Q: What does HSE06 give for Si substituting for Cu in stannite Cu2HgGeS4 [I-42m] (1 in 8) (remark: doubtful)?
A: The energy of substitution is 3.46 eV.

Task: estimate the HSE06 result for a (112̄0) slab of GaBAs₂ [P3m1, #156] (11.0 Å thick film).
Answer: surface energy γ 0.35 J m⁻²

Q: What does PBEsol give for ordered Y₃As₀.₅Sb₀.₅Bi₂ [C2, #5]?
A: The volume is 28.8 Å³ per atom.

Task: estimate the LDA result for Y₆Cu₆TeSe₂ [P6̄2m, #189] (remark: doubtful: it includes the strain energy of another functional's geometry).
Answer: formation enthalpy -0.78 eV atom⁻¹